Formula, Space group, Functional, Remark, Lowest optical phonon frequency at Γ (imaginary shown as negative) [cm⁻¹]
Zn₅SeTe₄, No. 44, Stillinger-Weber (force field), -, 51.83
Ni₃GeSi₂, No. 59, PBE, -, 110.9
VWN₂, No. 187, PBE, -, 202.3
Y₂Sc₃N₅, No. 71, PBEsol, -, 95.67
CoAuSe₄, No. 14, SevenNet-l3i5 (machine-learned potential), -, 27.25
WVO₄, No. 65, MACE-MPA-0 (machine-learned potential), doubtful: it relaxed to a cell whose proportions differ from the given one's by over 8%, 134.4
Au4Ag, R-3m, EAM (force field), -, 29.21
CoNiGeSi, Pmc21, MACE-MPA-0 (machine-learned potential), -, 134.7
Ga2AlP2As, Cm, SevenNet-0 (machine-learned potential), -, 90.30
IrCoGeSi, No. 4, MACE-MPA-0 (machine-learned potential), -, 69.93
CdHgZnTe₃, No. 44, PBE, -, 25.19
Zn5S2Se2Te, Imm2, Stillinger-Weber (force field), -, 62.33